Simulation summary

| Compound | Case | Theory | Remark | ΔE_mix vs. isostructural 2D BaSnPCl and 2D BaZrPCl [meV/atom] |
|---|---|---|---|---|
| Ba2ZrSnP2Cl2 | two-dimensional (2D) nanosheet | DFT-HSE06 | doubtful: it includes the strain energy of another functional's geometry | -103.4 |